Calculated properties

aqueous-phase H₃PO₄ attack cleaving the B–O linkage of a B(OH)₂-OSi(OH)₃ cluster representing borosilicate glass, 1 M etchant, 6 more waters treated explicitly, associative channel, distinct from the lowest-lying path found by ωB97M-V/SMD//B3LYP-D4 (remark: this method missed its lab check) → Gibbs energy barrier at 25 °C (largest rise from the reactants or any minimum reached first) 62.4 kJ/mol
OSG (SiCOH) with a Si-CH₂-Si to Si-O-Si ratio of 1:3 (Si₃₂C₁₆O₄₈H₃₂ cell), reaction Si-O + CH3OH → Si-OCH3 + H-O of one molecule with one Si-O bond, lowest-lying among such bonds considered by r2SCAN+rVV10 (remark: barely checked against measurements; the glass is a bond-switching model; probably about 0.2 eV too low, to judge by coupled cluster on molecules) → transition-state energy (relative to the free gas and the empty glass) 0.78 eV
gaseous InH2(NEtMe), name: (ethylmethylamido)dihydridoindium by binary-encounter-Bethe (BEB) theory on Hartree-Fock orbitals with an ωB97M-V threshold (remark: this method missed its lab check) → peak total electron-impact ionization cross section 15.4 Å²
amorphous SiO2 with 4.1 OH per nm², band of the bend of OH bonded to Si (mixed with the motion of the slab's own bonds; the 3rd highest in wavenumber of 3 such; one mode per cell) at the reacting site before the step O-H* + SiMe2(NMe2)2 → O-SiMe(NMe2)2* + CH4, 1.5 nm² cell by r2SCAN+rVV10 (remark: one small patch, and a learned potential made the glass; less sure, as it couples to atoms that were held) → share of the named motion in the band 69 %